Simulation summary

low-density a-InGaZnO4 model with ρ = 5.53 g·cm⁻³, In atom (with a share of the trapped electrons; neighbours O at 2.17, 2.22, 2.23 and 2.27 Å; nearest metal Ga at 2.73 Å; 1.53 Å from the defect) at an O vacancy (charge 0; the missing O was bonded to 2 In and 1 Ga; nearest metals In at 1.5 Å, Ga at 1.7 Å, In at 2.5 Å, Zn at 3.2 Å and In at 3.5 Å)
functional: HSE06 ΔSCF on r2SCAN geometries
remark: not checked against measurements; a learned potential made the glass
XPS chemical shift ΔEb of the In 3d level relative to its mean in the defect-free film: -0.25 eV